Relaxed structures from a DFT study of amorphous Sc2Al; melt-quenched

They can include metastable forms, forms that only their symmetry keeps from distorting, and reference structures, such as a clean host or a free molecule. Many lattices were held, and may come from another functional. Learned potentials proposed many of the starting structures, and made any amorphous part.

A cell of the glass (47 Al and 94 Sc atoms), relaxed in PBEsol with its volume free:
141
Lattice="14.4597 0 0 0 14.4597 0 0 0 14.4597" pbc="T T T"
Al 3.748 1.449 0.087
Sc 11.904 5.877 0.07
Sc 4.341 13.055 0.059
Sc 1.39 14.342 0.366
Sc 12.717 0.486 0.59
Sc 11.213 11.118 0.597
Al 7.034 5.083 0.795
Sc 4.783 6.773 0.752
Al 11.245 3.185 1.089
Al 8.497 10.075 1.075
Sc 9.841 0.252 1.219
Sc 3.387 9.754 1.236
Sc 8.388 2.748 1.336
Al 1.848 7.379 1.322
Al 0.014 5.524 1.44
Sc 6.508 0.33 1.522
Sc 14.297 11.541 1.494
Al 1.836 2.399 1.678
Sc 10.406 8.125 1.696
Al 9.438 5.465 1.76
Sc 13.589 8.346 1.775
Al 5.846 11.6 1.95
Sc 5.073 3.419 2.047
Al 2.533 12.357 2.394
Sc 6.574 8.856 2.605
Sc 2.544 4.961 2.682
Sc 3.661 0.532 2.82
Sc 8.762 12.215 2.848
Sc 11.955 5.42 2.923
Sc 11.914 13.118 2.973
Al 12.107 10.401 3.246
Sc 0.469 0.181 3.298
Sc 14.178 3.319 3.373
Al 1.483 9.37 3.401
Sc 11.601 1.596 3.548
Sc 7.059 5.894 3.475
Sc 4.033 7.506 3.743
Sc 8.528 0.639 3.976
Sc 9.335 3.583 4.119
Sc 0.253 6.567 4.142
Al 11.863 7.916 4.12
Sc 5.875 13.392 4.224
Sc 9.466 9.62 4.34
Sc 4.002 10.622 4.377
Al 4.804 4.707 4.596
Sc 0.34 11.919 4.609
Sc 5.883 2.083 4.684
Sc 2.527 2.654 4.718
Al 6.878 10.784 4.786
Al 2.92 13.234 4.985
Sc 9.621 6.52 5.077
Al 12.1 3.948 5.192
Al 7.103 8.129 5.402
Sc 13.762 9.335 5.412
Al 12.974 14.192 5.354
Al 2.606 5.591 5.49
Sc 11.437 11.71 5.934
Sc 8.469 12.73 5.968
Sc 2.132 8.295 6.082
Sc 7.144 4.377 6.381
Al 3.98 0.831 6.463
Sc 10.315 0.987 6.491
Sc 12.598 6.382 6.489
Al 11.081 8.717 6.639
Sc 13.237 2.064 6.827
Sc 0.417 4.515 6.816
Sc 0.978 14.023 6.78
Sc 4.995 6.754 6.873
Sc 5.089 12.719 7.009
Sc 4.15 3.681 7.125
Sc 10.12 4.171 7.135
Sc 7.155 0.568 7.232
Sc 2.367 11.217 7.158
Sc 5.584 9.829 7.316
Al 1.709 2.147 7.413
Al 14.057 11.374 7.384
Sc 8.785 10.072 7.49
Sc 8.318 7.051 7.949
Al 2.417 6.171 8.148
Sc 12.822 13.829 8.153
Sc 14.438 8.501 8.337
Al 10.026 13.134 8.356
Al 8.255 2.673 8.706
Al 12.418 4.319 8.715
Al 7.456 12.234 8.652
Sc 11.82 10.51 8.816
Sc 2.903 0.183 9.129
Sc 11.458 7.131 9.12
Sc 3.213 8.775 9.051
Sc 5.452 1.951 9.335
Sc 6.282 4.924 9.43
Al 5.851 7.771 9.414
Al 4.109 11.486 9.506
Sc 10.894 1.873 9.6
Sc 2.528 3.561 9.631
Sc 14.207 2.243 9.719
Sc 0.11 5.864 9.841
Al 5.565 13.645 9.766
Sc 9.687 4.808 10.057
Al 9.641 9.079 10.133
Sc 0.597 11.093 10.258
Al 0.392 14.023 10.448
Al 9.503 11.719 10.627
Sc 8.264 14.365 10.59
Sc 6.858 10.178 10.672
Sc 11.927 13.604 10.686
Sc 3.427 6.058 10.975
Al 1.408 8.201 11.108
Al 13.257 8.262 11.105
Sc 7.967 7.122 11.169
Sc 7.75 2.821 11.455
Al 4.484 3.342 11.645
Sc 12.362 4.458 11.722
Sc 2.842 13.035 11.702
Al 0.873 4.054 11.862
Sc 12.035 10.724 11.863
Al 10.751 7.079 12.026
Sc 3.429 10.133 12.001
Sc 2.029 1.492 12.087
Al 5.353 8.015 12.096
Al 5.585 12.241 12.065
Sc 5.282 0.589 12.182
Al 13.419 1.215 12.296
Sc 6.115 5.359 12.667
Sc 10.711 1.967 12.922
Sc 9.382 9.758 12.891
Sc 13.963 12.778 12.966
Sc 10.475 13.338 13.072
Sc 0.156 6.466 13.196
Sc 9.246 4.841 13.297
Al 2.868 7.68 13.321
Al 8.065 0.731 13.445
Sc 0.392 9.558 13.416
Al 12.137 8.653 13.782
Sc 6.098 2.706 13.935
Sc 2.852 4.369 13.979
Sc 5.959 9.997 13.979
Al 1.981 11.668 14.05
Sc 7.715 12.418 14.059
Sc 14.058 3.228 14.313
Sc 7.871 7.522 14.298

A cell of the glass (47 Al and 94 Sc atoms), relaxed in PBEsol with its volume free:
141
Lattice="14.4395 0 0 0 14.4395 0 0 0 14.4395" pbc="T T T"
Sc 6.204 10.808 0.068
Sc 8.214 1.712 0.279
Sc 8.101 5.731 0.288
Sc 1.639 13.434 0.341
Al 12.895 1.762 0.414
Al 5.621 7.846 0.536
Al 12.328 9.198 0.513
Sc 9.269 10.667 0.475
Sc 1.293 5.408 0.994
Sc 0.759 8.612 1.014
Sc 7.568 13.424 1.028
Sc 4.409 4.798 1.074
Al 4.523 12.934 1.121
Al 10.732 0.492 1.237
Sc 10.352 3.543 1.199
Sc 4.526 1.548 1.288
Sc 1.083 2.122 1.319
Al 12.971 4.656 1.265
Sc 10.952 6.882 1.513
Sc 11.739 12.083 1.517
Sc 8.161 8.447 1.838
Al 0.116 11.465 1.8
Al 6.883 3.576 1.971
Sc 3.356 7.666 2.451
Sc 13.715 14.116 2.57
Sc 2.749 11.261 2.653
Sc 6.273 6.397 2.839
Al 7.618 11.303 2.789
Sc 5.396 9.779 2.883
Al 12.697 2.304 3.016
Sc 2.587 14.205 3.008
Al 6.994 1.054 3.09
Al 2.75 3.556 3.137
Al 8.95 5.4 3.11
Sc 13.695 6.944 3.058
Al 0.177 4.186 3.344
Sc 12.848 9.755 3.306
Sc 9.675 2.129 3.533
Sc 9.441 13.417 3.467
Sc 11.559 4.759 3.816
Al 1.174 9.172 3.816
Sc 9.889 10.235 3.95
Sc 5.561 13.064 4.002
Al 10.971 7.651 4.231
Sc 0.956 1.696 4.527
Sc 1.618 6.28 4.63
Sc 8.149 7.759 4.648
Al 11.88 12.135 4.601
Sc 4.563 5.146 4.712
Sc 4.49 1.79 4.752
Sc 0.331 11.961 4.829
Sc 7.36 3.639 4.868
Al 5.143 7.934 5.05
Sc 11.81 0.425 5.215
Sc 3.377 10.178 5.528
Sc 6.851 10.475 5.507
Sc 13.301 3.537 5.727
Sc 8.137 0.701 5.77
Al 12.808 6.588 5.834
Sc 2.909 13.519 5.86
Sc 9.877 5.608 6.085
Sc 2.392 3.88 6.168
Sc 11.97 9.665 6.234
Al 10.321 2.681 6.306
Sc 9.455 12.169 6.522
Sc 0.518 8.751 6.551
Al 0.162 14.417 6.647
Sc 6.86 6.131 6.69
Al 5.45 0.114 6.902
Sc 3.39 6.859 7.21
Al 0.402 5.83 7.321
Sc 9.078 8.532 7.348
Al 8.213 3.66 7.558
Sc 5.208 3.593 7.672
Sc 4.901 11.853 7.719
Al 10.218 0.248 7.778
Sc 5.742 8.761 7.81
Sc 12.488 12.736 7.805
Al 12.478 1.467 7.919
Sc 1.273 11.906 7.941
Sc 3.096 1.262 8.03
Sc 0.448 2.847 8.036
Sc 11.914 4.432 8.095
Al 3.01 9.59 8.421
Sc 7.395 1.209 8.641
Sc 12.354 7.427 8.559
Al 13.538 10.079 8.682
Al 7.616 10.886 8.718
Sc 10.57 10.567 8.93
Al 2.273 5.111 9.114
Sc 8.967 5.898 9.115
Al 5.777 6.121 9.275
Sc 0.423 0.175 9.561
Sc 0.839 7.918 9.624
Sc 9.985 2.605 9.681
Al 14.037 5.163 9.818
Sc 9.027 13.183 9.879
Sc 3.251 13.373 9.908
Al 4.959 1.875 10.293
Sc 7.09 3.786 10.308
Al 10.21 8.15 10.275
Sc 6.012 13.635 10.296
Al 13.101 2.739 10.418
Sc 7.368 8.293 10.414
Sc 11.852 0.194 10.475
Sc 3.704 7.648 10.523
Sc 5.379 10.74 10.506
Al 13.915 12.08 10.458
Sc 1.862 2.753 10.635
Sc 2.03 10.607 10.938
Sc 11.484 5.482 10.985
Sc 4.145 4.56 11.148
Al 11.393 12.032 11.078
Sc 12.782 9.295 11.348
Sc 7.998 1.074 11.719
Sc 8.973 10.569 11.659
Sc 1.352 5.606 11.89
Al 1.327 13.189 12.055
Sc 6.279 6.203 12.31
Sc 3.367 0.907 12.538
Al 1.203 8.42 12.536
Al 8.811 3.95 12.564
Al 5.171 8.924 12.563
Al 7.282 12.635 12.569
Sc 0.273 1.323 12.698
Sc 4.206 12.44 12.725
Sc 11.04 2.125 12.755
Sc 13.636 3.918 13.079
Sc 10.331 7.958 13.075
Sc 9.963 13.49 13.184
Sc 5.866 3.182 13.278
Al 11.446 10.962 13.331
Sc 13.021 13.473 13.3
Al 7.699 8.553 13.403
Al 5.897 0.23 13.548
Al 2.586 3.502 13.517
Sc 13.333 6.878 13.52
Sc 0.029 10.851 13.467
Al 11.016 5.17 13.628
Sc 3.362 6.808 13.589
Sc 3.122 10.046 14.247

A cell of the glass (47 Al and 94 Sc atoms), relaxed in PBEsol with its volume free:
141
Lattice="14.4134 0 0 0 14.4134 0 0 0 14.4134" pbc="T T T"
Sc 9.24 10.025 0.12
Al 3.911 10.952 0.053
Sc 8.299 13.052 0.42
Al 2.048 3.392 0.542
Sc 13.105 10.382 0.742
Sc 0.706 0.98 0.802
Al 9.716 2.342 0.973
Sc 7.039 6.772 0.962
Sc 9.963 5.523 1.131
Sc 1.85 9.099 1.086
Sc 1.325 6.083 1.154
Al 11.281 8.107 1.179
Sc 6.424 9.85 1.301
Al 11.018 12.304 1.412
Sc 3.833 1.261 1.521
Al 12.349 1.316 1.45
Sc 1.994 12.717 1.46
Al 12.772 5.676 1.607
Sc 7.086 1.149 1.691
Sc 5.623 12.696 1.776
Sc 5.388 4.212 2.077
Al 4.056 6.774 2.111
Al 13.788 8.082 2.443
Sc 14.333 3.353 2.623
Al 8.894 8.5 2.606
Sc 13.468 13.148 2.871
Sc 9.927 0.376 2.97
Sc 8.157 3.495 3.065
Sc 8.757 11.617 3.059
Sc 11.36 3.542 3.231
Al 0.483 10.541 3.212
Sc 3.61 10.67 3.16
Sc 2.563 4.322 3.432
Sc 11.541 10.192 3.678
Sc 11.146 6.838 3.848
Sc 5.91 8.235 3.759
Al 4.021 13.733 3.775
Sc 1.814 1.222 3.938
Sc 2.238 7.84 4.035
Al 12.965 1.256 4.123
Al 14.246 5.873 4.054
Al 7.071 13.955 4.09
Sc 5.235 1.971 4.245
Sc 7.947 6.22 4.222
Sc 6.246 11.137 4.518
Al 1.559 12.848 4.633
Sc 4.771 5.592 5.056
Sc 13.953 8.563 5.249
Sc 11.232 13.464 5.239
Al 9.707 4.314 5.337
Sc 8.724 9.225 5.419
Al 1.81 10.392 5.516
Sc 8.305 1.73 5.656
Sc 13.504 11.679 5.678
Sc 0.085 3.241 5.756
Al 4.232 9.186 5.904
Al 3.117 3.196 5.994
Sc 8.551 12.487 6.005
Sc 4.012 12.137 6.108
Sc 12.091 5.256 6.285
Sc 1.748 5.762 6.3
Al 11.501 8.246 6.375
Sc 14.32 0.233 6.467
Al 7.186 4.462 6.481
Sc 11.56 2.071 6.553
Sc 3.195 0.464 6.678
Sc 6.394 7.467 6.888
Al 5.604 2.335 7.001
Al 1.599 8.513 7.205
Sc 10.814 10.807 7.181
Sc 6.427 14.024 7.219
Sc 9.319 6.667 7.303
Sc 6.381 10.709 7.516
Al 9.594 0.197 7.683
Sc 1.327 12.188 7.697
Al 9.623 3.817 7.927
Sc 13.659 6.996 8.016
Al 3.765 7.253 8.139
Al 1.605 2.384 8.24
Sc 12.087 13.338 8.229
Sc 4.35 4.508 8.31
Al 8.592 9.319 8.376
Sc 13.773 10.096 8.411
Sc 13.321 3.744 8.646
Sc 3.628 10.133 8.648
Al 4.248 12.99 8.862
Sc 7.582 2.03 9
Sc 8.731 12.393 9.229
Al 13.687 1.005 9.258
Sc 1.487 5.166 9.322
Sc 7.143 5.327 9.295
Sc 11.281 8.443 9.351
Sc 4.265 1.544 9.526
Sc 10.902 1.974 9.846
Sc 1.83 14.188 9.803
Sc 10.907 5.401 9.963
Sc 1.542 8.303 9.992
Sc 6.142 8.386 9.964
Al 11.347 11.168 10.028
Al 8.842 7.412 10.122
Al 5.917 11.264 10.258
Al 1.629 11.2 10.406
Sc 6.275 14 10.832
Sc 13.706 12.748 10.922
Al 10.893 13.774 10.936
Al 3.327 3.807 11.036
Al 8.743 3.758 10.975
Sc 3.818 6.543 10.991
Sc 13.523 6.694 11.046
Sc 0.984 2.346 11.16
Sc 8.741 10.095 11.234
Sc 6.031 3.352 11.427
Al 13.005 3.869 11.441
Sc 13.548 9.756 11.564
Sc 3.914 9.757 11.795
Sc 3.685 12.817 12.003
Sc 12.981 1.032 12.123
Al 8.746 12.864 12.114
Al 6.25 6.179 12.314
Sc 8.244 1.268 12.526
Sc 11.044 8.378 12.526
Sc 1.22 5.081 12.59
Sc 9.026 6.266 12.579
Al 1.177 14.094 12.689
Sc 3.38 1.554 12.82
Al 1.798 7.916 12.822
Sc 11.243 11.576 12.839
Sc 10.642 3.241 12.855
Al 7.069 8.638 13.005
Sc 6.389 11.464 13.052
Al 11.886 5.705 13.224
Sc 1.255 11.073 13.22
Sc 4.131 4.837 13.784
Al 5.686 14.243 13.753
Sc 10.68 0.091 13.884
Sc 13.684 7.73 13.989
Sc 4.454 7.903 13.997
Al 5.681 2.427 14.071
Sc 7.768 4.082 14.067
Sc 13.416 3.486 14.238
Sc 13.416 13.203 14.253
